Calculated properties

| formula | case | functional | remark | Et − Ev (+1/0), 4H-SiC [eV] | Et − Ev (0/-1), 4H-SiC [eV] | Et − Ev (-1/-2), 4H-SiC [eV] |
|---|---|---|---|---|---|---|
| B on the Si site of a Si dangling bond with back bonds to two C and one N, near the interface of nitrided SiO2 on (11-20) 4H-SiC | depth 0.7 Å in 4H-SiC, interface 2 | TASK | one site in one model; one charge is only metastable; the same calculation in HSE06 missed its lab check | -1.13 | 3.20 | 3.48 |